At the r2SCAN level, Ba2NiZrO6 (Fm-3m, #225) shows a ΔH_f of -2.7 eV/atom.
According to r2SCAN, CsCl-type SrCd has a hyperbolic bandwidth of 0.00 eV, a CIELAB chroma of 2, a lightness in CIE L*a*b* colour space of 82, an a* value of -2, a b* component in CIE L*a*b* color space of 1 and a smallest principal value of ħω_p of 5.19 eV.
According to a learned potential, harmonic, on a structure that the potential relaxed and DFT didn't, Nb2GeB2 (P-6m2, #187) (element: Ge) has a frequency of the softest zone-centre optic mode with a machine-learning interatomic potential (negative when imaginary) of 164 cm-1, a highest zone-centre mode wavenumber from an ML force field neglecting LO/TO splitting of 741 cm-1, a lowest vibrational wavenumber among modes that double the unit cell (machine-learned force field, negative when imaginary) of 105 cm-1, a frequency of the most unstable phonon mode with a machine-learned interatomic potential (negative, or 0 if all modes are stable) of 0 cm-1, a maximum phonon frequency (machine-learning potential) of 758 cm-1 and a first moment of the normalised phonon DOS from a machine-learned potential of 366 cm-1.
At the r2SCAN level, ScSiCl (P4/nmm, #129) shows a theoretical density of 3.13 g/cm^3, an energy above the convex hull of competing phases of 95 meV/atom, a cohesive energy of 4.71 eV/atom and a density of states at the Fermi energy of 0.27 per eV per atom.
According to r2SCAN, NH4In2I3 (P3m1, #156) has a ΔH_f of -0.5 eV/atom.
At the r2SCAN level, CaCu2Si2 (I4/mmm, #139) shows an electrical resistivity due to phonon scattering at 300 K along the least resistive direction of 6.87 μΩ-cm, a resistivity anisotropy ρ_max/ρ_min of 1.41, a phonon-limited resistivity at 77 K from the Ziman formula (r2SCAN) of 1.03 μΩ-cm, a temperature coefficient of the phonon-limited resistivity at 300 K in r2SCAN of 0.39 % per K, a Drude momentum relaxation time at T = 300 K calculated with r²SCAN of 16.2 fs and a plasma energy ħω_p (r2SCAN) of 5.95 eV.
At the r2SCAN level, Lu2Zr3O9 (P1, #1) shows a ΔH_f of -3.8 eV/atom.
At the PBEsol level, Lu2NiRu (Fm-3m) (wavelength: 633, thickness: 10) shows a smallest principal value of ħω_p of 4.28 eV, a R(633 nm) of 50 %, a plasmonic quality factor −ε_1/ε_2 at 633 nm of 0.15, a lightness in CIE L*a*b* colour space of 73, an a* value of 1 and a b* component in CIE L*a*b* color space of 6.
According to a learned potential, which relaxed it where DFT didn't, TiNiBe2 (Fm-3m) has a MLIP-relaxed volume of 10.41 Å3/atom, a formation energy after relaxation with a machine-learned potential only of -0.251 eV/atom and a MLIP E_hull (MLIP-relaxed structure) of 91 meV/atom.
According to r2SCAN, NaBeSb (P63/mmc) (temperature: 300, grain: 50) has a κ_L along the highest-κ direction at 300 K (r2SCAN, BTE) of 9.39 W/(m·K), a r2SCAN BTE phonon thermal conductivity κ_ph in the direction of poorest heat conduction at 300 K of 1.42 W/(m·K), a ratio of κ_L in the most conductive direction to that in the least conductive at 300 K (Boltzmann transport, r²SCAN) of 6.64, a Tr(κ_L)/3 of the isotopically pure material at 300 K (BTE, r2SCAN functional) of 6.79 W/(m·K), an average relative linewidth ⟨Γ/ω⟩ at 300 K from the r2SCAN phonon Boltzmann equation of 2.2 % and a relative coherence contribution to the lattice thermal conductivity at 300 K (BTE, r2SCAN) of 1 %.
According to r2SCAN+rVV10, GaTeF (Cmce, #64) has a ΔH_f of -1.4 eV/atom.
At the r2SCAN level, KBaIrH6 (F-43m, #216) shows a total magnetic moment per atom of 0.0 μ_B/atom.
According to Boltzmann equation in PET-MAD, on a structure that the potential relaxed and DFT didn't, with Lu's mass set to 45, TlLu2Ga3O9 (P6_3cm, #185) (temperature: 300, mass of: Lu, mass: 45.0) has an average κ_L at 300 K (MLIP, BTE, one element's mass modified) of 7.94 W/(m·K), a largest principal value of the MLIP-BTE lattice thermal conductivity tensor at 300 K after mass substitution on one element of 10.17 W/(m·K), a phonon thermal conductivity κ_ph in the lowest-κ direction at 300 K, from the Boltzmann equation with an ML potential and a modified mass for one element of 6.83 W/(m·K), a ratio of maximum to minimum directional lattice thermal conductivity at 300 K from the Boltzmann transport equation with a machine learning potential and a modified atomic mass for one element of 1.49, an isotopically pure κ_lat at 300 K (orientational average, phonon BTE, machine-learned force field, mass substitution on one element) of 8.04 W/(m·K) and an average phonon linewidth-to-frequency ratio at 300 K from the Boltzmann transport equation using a machine-learned potential with the mass of one element altered of 2.3 %.
At the r2SCAN+rVV10 level, TiSi2O6 (P4_32_12, #96) shows a total magnetic moment per atom of 0.0 μ_B/atom.
According to r2SCAN, Pt4B3 (P-3m1, #164) has a mean atomic volume of 12 Å3/atom.
According to a calculation of effective masses (r2SCAN on HSE06's structure, without spin-orbit coupling), AlSn2TaO6 (R3m, #160) has an abs(E_v↑ − E_v↓) of 0.00 eV.